Simulation summary

When triclinic Cs1 Pb1 Se3 (space group P$\bar{1}$) is calculated with DFT-r2SCAN, the volume is 39 Å³/atom.
We ran DFT-PBEsol on tetragonal Cd8 Se1 Te7 (space group P$\bar{4}$2m) and found that its electron effective mass is 0.05 m_e.